According to ensemble Monte Carlo (on r2SCAN's valleys corrected by HSE06), BiScO₄ (P2/c) (bands: hse06, direction: fastest, kelvin: 300, field: 300, length: 50) has a peak drift velocity v_p of electrons of 1.54 10⁷ cm/s, a field strength at which the electron drift velocity rises to 90% of its maximum of 260 kV/cm, a drop in electron drift velocity from its peak to its value at twice the peak field of 13 %, a v_drift (electrons, F = 300 kV/cm) of 1.45 10⁷ cm/s, an average electron energy at 300 kV/cm of 0.106 eV and a transient electron drift velocity averaged over the initial 50 nm at 300 kV/cm of 1.42 10⁷ cm/s.

According to ensemble Monte Carlo (on r2SCAN's valleys corrected by HSE06), ordered Rb₀.₅K₀.₅Si₃As₃ (Cm) has a peak drift velocity v_p of electrons of 0.75 10⁷ cm/s, a field strength at which the electron drift velocity rises to 90% of its maximum of 150 kV/cm, a MC-simulated electron mobility μ_n along the applied field of 71 cm²/(V s), an average electron energy at 100 kV/cm of 0.075 eV, a transient electron drift velocity averaged over the initial 50 nm at 100 kV/cm of 0.53 10⁷ cm/s and a v_drift (electrons, F = 100 kV/cm) of 0.54 10⁷ cm/s.

According to ensemble Monte Carlo (on r2SCAN's valleys corrected by HSE06, with an input set by hand), SrCdOS (P63mc) (bands: hse06, direction: fastest, kelvin: 300, field: 100, length: 50, height: 1.13) (remark: with an input chosen by hand, still rising where the simulation ends) has a peak drift velocity v_p of electrons of 1.60 10⁷ cm/s.

At the ensemble Monte Carlo (on r2SCAN's valleys corrected by HSE06, with an input set by hand) level, Ag₂MgSnS₄ (I4̄2m) (bands: hse06, direction: fastest, kelvin: 300, field: 100, length: 50, deformation: 0.855) (remark: with an input chosen by hand) shows a peak drift velocity v_p of electrons of 1.67 10⁷ cm/s, a field strength at which the electron drift velocity rises to 90% of its maximum of 46 kV/cm, a field E_peak of maximum electron drift velocity of 65 kV/cm, a drop in electron drift velocity from its peak to its value at twice the peak field of 24 %, a v_drift (electrons, F = 100 kV/cm) of 1.46 10⁷ cm/s and an average electron energy at 100 kV/cm of 0.445 eV.

At the ensemble Monte Carlo (on r2SCAN's valleys corrected by HSE06) level, ordered Hg₀.₅Zn₀.₅Se (I4̄2d) (bands: hse06, direction: fastest, kelvin: 300, field: 100, length: 50) shows a peak drift velocity v_p of electrons of 1.90 10⁷ cm/s, a field strength at which the electron drift velocity rises to 90% of its maximum of 11 kV/cm, a transient electron drift velocity averaged over the initial 50 nm at 100 kV/cm of 4.72 10⁷ cm/s and a MC-simulated electron mobility μ_n along the applied field of 1700 cm²/(V s).

According to ensemble Monte Carlo (on r2SCAN's valleys corrected by HSE06, with an input set by hand), cubic ZIS (Fd3̄m) (bands: hse06, direction: fastest, kelvin: 300, field: 100, length: 50, height: 0.7) (remark: with an input chosen by hand) has a peak drift velocity v_p of electrons of 1.87 10⁷ cm/s, a field strength at which the electron drift velocity rises to 90% of its maximum of 48 kV/cm, a field E_peak of maximum electron drift velocity of 65 kV/cm, a drop in electron drift velocity from its peak to its value at twice the peak field of 27 %, a v_drift (electrons, F = 100 kV/cm) of 1.56 10⁷ cm/s and an average electron energy at 100 kV/cm of 0.584 eV.

According to ensemble Monte Carlo (on r2SCAN's valleys corrected by HSE06), NaLuMg₂Cd₄Te₈ (P3̄m1) (bands: hse06, direction: fastest, kelvin: 300, field: 100, length: 50) (remark: still rising where the simulation ends) has a peak drift velocity v_p of electrons of 0.72 10⁷ cm/s.

At the ensemble Monte Carlo (on r2SCAN's valleys corrected by HSE06, with an input set by hand) level, K2NiF4-type barium orthostannate (bands: hse06, direction: fastest, kelvin: 300, field: 100, length: 50, height: 2.16) (remark: with an input chosen by hand) shows a peak drift velocity v_p of electrons of 1.68 10⁷ cm/s, a field strength at which the electron drift velocity rises to 90% of its maximum of 450 kV/cm, a field E_peak of maximum electron drift velocity of 680 kV/cm, a drop in electron drift velocity from its peak to its value at twice the peak field of 20 %, a v_drift (electrons, F = 100 kV/cm) of 0.63 10⁷ cm/s and an average electron energy at 100 kV/cm of 0.047 eV.

At the ensemble Monte Carlo (on r2SCAN's valleys corrected by HSE06, with an input set by hand) level, ordered InAs₀.₂P₀.₈ (I4̄) (bands: hse06, direction: fastest, kelvin: 300, field: 100, length: 50, height: 0.57) (remark: with an input chosen by hand) shows a peak drift velocity v_p of electrons of 2.54 10⁷ cm/s, a field strength at which the electron drift velocity rises to 90% of its maximum of 6.2 kV/cm, a field E_peak of maximum electron drift velocity of 8.5 kV/cm, a drop in electron drift velocity from its peak to its value at twice the peak field of 37 %, a v_drift (electrons, F = 100 kV/cm) of 0.82 10⁷ cm/s and an average electron energy at 100 kV/cm of 0.901 eV.

At the ensemble Monte Carlo (on r2SCAN's valleys corrected by HSE06) level, K₂Sn₂O₃ (I2₁3) (remark: with couplings borrowed from higher states) shows a peak drift velocity v_p of electrons of 0.82 10⁷ cm/s, a field strength at which the electron drift velocity rises to 90% of its maximum of 590 kV/cm, a MC-simulated electron mobility μ_n along the applied field of 31 cm²/(V s), an average electron energy at 300 kV/cm of 0.065 eV, a transient electron drift velocity averaged over the initial 50 nm at 300 kV/cm of 0.54 10⁷ cm/s and a v_drift (electrons, F = 300 kV/cm) of 0.55 10⁷ cm/s.

According to ensemble Monte Carlo (on r2SCAN's valleys corrected by HSE06), ordered InSb₀.₁₂₅P₀.₈₇₅ (P3m1) (bands: hse06, direction: fastest, kelvin: 300, field: 100, length: 50) has a peak drift velocity v_p of electrons of 2.33 10⁷ cm/s, a field strength at which the electron drift velocity rises to 90% of its maximum of 7.8 kV/cm, a field E_peak of maximum electron drift velocity of 11 kV/cm, a drop in electron drift velocity from its peak to its value at twice the peak field of 26 %, a v_drift (electrons, F = 100 kV/cm) of 0.82 10⁷ cm/s and an average electron energy at 100 kV/cm of 0.891 eV.

According to ensemble Monte Carlo (on r2SCAN's valleys corrected by HSE06), InAlSe₃ (Cm) (bands: hse06, direction: fastest, kelvin: 300, field: 100, length: 50) has a peak drift velocity v_p of electrons of 1.41 10⁷ cm/s, a field strength at which the electron drift velocity rises to 90% of its maximum of 35 kV/cm, a field E_peak of maximum electron drift velocity of 46 kV/cm, a drop in electron drift velocity from its peak to its value at twice the peak field of 29 %, a v_drift (electrons, F = 100 kV/cm) of 0.95 10⁷ cm/s and an average electron energy at 100 kV/cm of 0.448 eV.